Calculated properties

r2SCAN predicts that Ga<sub>3</sub>Fe<sub>2</sub> (10-10) (space group #164) (outermost layer half a layer of Ga, subsurface FeGa) has a WF of 4.35 eV.